Computed values

[DFT (LDA)] dhcp Co (P63/mmc), (0001) surface, 13.9 Å film: density of states within about 0.2 eV of the Fermi level = 0.906 states/eV per atom, spin polarisation near the Fermi level = -59.77 %, largest spin moment on one atom = 1.672 μB
[DFT-PBE] delafossite PdCoO2, (11-20) facet, 7.2 Å film: density of states within about 0.2 eV of the Fermi level = 0.570 states/eV per atom
[DFT-PBE] CsZr2As2 (I4/mmm), (100) surface, 4.5 Å film: density of states within about 0.2 eV of the Fermi level = 1.246 states/eV per atom
[DFT (LDA)] TiAu, (110) film, about 7 Å thick: density of states within about 0.2 eV of the Fermi level = 1.339 states/eV per atom, spin polarisation near the Fermi level = 6.94 %, largest spin moment on one atom = 0.659 μB
[r²SCAN+D3(BJ)] rock-salt SnAs, (001) facet, 17.1 Å film (remark: doubtful): density of states within about 0.2 eV of the Fermi level = 0.463 states/eV per atom
[DFT-PBE] Ta3Ti (Cmmm, orthorhombic), (010) facet, 4.7 Å film: density of states within about 0.2 eV of the Fermi level = 1.831 states/eV per atom
[r²SCAN+rVV10] ZrWN2 (P-6m2, hexagonal): density of states within about 0.2 eV of the Fermi level = 0.375 states/eV per atom, mean Fermi velocity = 6.138 10⁵ m/s
[DFT-PBE] Fe2GaAs (P21, monoclinic), (100) facet, 9.1 Å film (remark: doubtful): density of states within about 0.2 eV of the Fermi level = 1.427 states/eV per atom
[DFT-PBEsol] TaInSe2 (P-6m2, hexagonal), (11-20) facet, 5.1 Å film (remark: doubtful): density of states within about 0.2 eV of the Fermi level = 0.640 states/eV per atom
[DFT (r2SCAN)] ZrMoN2 (P-6m2, hexagonal), (11-20) facet, 6.0 Å film: density of states within about 0.2 eV of the Fermi level = 0.786 states/eV per atom
[DFT (LDA)] Ta (Im-3m), (110) surface, 9.3 Å film: density of states within about 0.2 eV of the Fermi level = 1.326 states/eV per atom
[DFT (r2SCAN)] NiCu, (001) film, about 8 Å thick ({311} on the underlying cubic axes), with Ag for the outermost Cu: density of states within about 0.2 eV of the Fermi level = 0.797 states/eV per atom, spin polarisation near the Fermi level = -60.02 %, largest spin moment on one atom = 0.585 μB
[r²SCAN+rVV10] TiVCN (P4/mmm, tetragonal), (110) facet, 10.4 Å film: density of states within about 0.2 eV of the Fermi level = 0.584 states/eV per atom
[WC] ordered Ta0.5Nb0.5N (P-3m1, trigonal): density of states within about 0.2 eV of the Fermi level = 0.280 states/eV per atom, mean Fermi velocity = 4.458 10⁵ m/s
[SCAN] Al2Ti (Fm-3m): density of states within about 0.2 eV of the Fermi level = 0.614 states/eV per atom, mean Fermi velocity = 4.508 10⁵ m/s
[BLYP] Sc3Pb (I4/mmm, tetragonal), (100) facet, 6.5 Å film: density of states within about 0.2 eV of the Fermi level = 1.763 states/eV per atom
[DFT (r2SCAN)] TaAsP (C2/m, monoclinic), (010) facet, 5.0 Å film: density of states within about 0.2 eV of the Fermi level = 0.617 states/eV per atom
[DFT-PBEsol] TaRe2 (I4/mmm, tetragonal), (110) facet, 6.7 Å film: density of states within about 0.2 eV of the Fermi level = 0.955 states/eV per atom
[DFT-PBEsol] FeCoAs2 (Pmn21, orthorhombic) (remark: doubtful): density of states within about 0.2 eV of the Fermi level = 0.366 states/eV per atom
[DFT (r2SCAN)] Ag, (0001) film, about 10 Å thick, with In for the outermost Ag (remark: doubtful): density of states within about 0.2 eV of the Fermi level = 0.355 states/eV per atom
[DFT-PBEsol] Co2AgCu (Cm), (010) surface, 5.2 Å film: density of states within about 0.2 eV of the Fermi level = 1.015 states/eV per atom, spin polarisation near the Fermi level = -67.20 %, largest spin moment on one atom = 1.809 μB
[r²SCAN+rVV10] RhPd2, (0001) film, about 14 Å thick ({111} on the underlying cubic axes): density of states within about 0.2 eV of the Fermi level = 1.993 states/eV per atom
[optB86b-vdW] Zr2CSi (Pmc21): density of states within about 0.2 eV of the Fermi level = 0.243 states/eV per atom
[DFT-PBE] LaY (P-6m2, hexagonal), (11-20) facet, 8.9 Å film: density of states within about 0.2 eV of the Fermi level = 1.735 states/eV per atom
[DFT-PBEsol] Ti2CN (R-3m), (10-10) surface, 5.2 Å film: density of states within about 0.2 eV of the Fermi level = 0.641 states/eV per atom
[DFT (r2SCAN)] TiSi (Cmmm, orthorhombic), (100) facet, 3.6 Å film: density of states within about 0.2 eV of the Fermi level = 0.942 states/eV per atom
[vdW-DF-C09] ordered Hf0.5ZrTi0.5N (Amm2, orthorhombic), (010) facet, 7.7 Å film: density of states within about 0.2 eV of the Fermi level = 0.880 states/eV per atom
[DFT-PBEsol] Ta2NbC3 (Immm, orthorhombic), (001) facet, 14.1 Å film: density of states within about 0.2 eV of the Fermi level = 0.413 states/eV per atom
[DFT-PBEsol] RuCo4 (C2/m, monoclinic), (001) facet, 10.5 Å film: density of states within about 0.2 eV of the Fermi level = 1.499 states/eV per atom, spin polarisation near the Fermi level = -27.40 %, largest spin moment on one atom = 1.645 μB
[DFT (r2SCAN)] TiWGe (P-62m, hexagonal), (10-10) facet, 18.2 Å film: density of states within about 0.2 eV of the Fermi level = 0.691 states/eV per atom
[DFT-PBE] ZrGeSi (Fdd2, orthorhombic), (010) facet, 4.6 Å film: density of states within about 0.2 eV of the Fermi level = 0.730 states/eV per atom
[DFT-PBEsol] MgCo2 (P63/mmc, hexagonal), (10-10) facet, 12.3 Å film: density of states within about 0.2 eV of the Fermi level = 1.055 states/eV per atom, spin polarisation near the Fermi level = -55.21 %, largest spin moment on one atom = 1.588 μB